- monoclinic hafnium(IV) oxide in P2₁/c, #14, oxygen vacancy defect, charge +1, spin 1/2, on the O site with 3 Hf at a mean 2.08 Å, about C1 symmetry, nucleus: Hf with 6 O at 2.03 to 2.22 Å, with the most spin: r2SCAN on HSE06 geometries (remark: hardly checked against measurements for such a metal; the orbital term is left out, and may be large; the isotropic part lacks core polarization) isotropic hyperfine coupling constant of ¹⁷⁷Hf 146 MHz, ¹⁷⁷Hf anisotropic hyperfine parameter b (A∥ = a + 2b) 11.9 MHz